DFT results

r2SCAN+rVV10 on r2SCAN geometries gives the recoil ejection of F from the surface of H/Si(100)-(2×1) (1 H per dimer atom, then H → F at 1.7 nm⁻²) (primary knock-on atom F in the topmost position, 1 F–Si bond to the slab, directed along the normal toward vacuum, 1.18 nm² cell, 0 K) (remark: the same calculation in r2SCAN missed its lab check on differences between elements' cohesive energies) an E_removal (neutral F to infinite separation, unrelaxed) of 5.85 eV.